r2SCAN+rVV10 gives the band of the antisymmetric Si-C stretch of CH3 bonded to Si (mixed with the rock of CH3 bonded to Si; 2 modes per cell) at the reacting site after the step O-H* + SiMe3(NMe2) → O-SiMe3* + HNMe2 on dried amorphous SiO2 with strained, exposed Si sites and 1.4 free OH/nm² (slab model with a cell area of 1.5 nm²) (remark: such values missed their lab check in r2SCAN+rVV10; one small patch, and a learned potential made the glass; the product may have lower forms) a harmonic wavenumber (intensity-weighted mean) of 697 cm-1 and a harmonic wavenumber with D in place of H of 562 cm-1.